Simulation summary

Compound, Symmetry, Theory, Remark, E_form [eV atom⁻¹]
ordered PtS0.5Se0.75Te0.75, P3m1, PBE+D3(BJ), doubtful: it relaxed to a cell whose proportions differ from the given one's by over 8%, -0.36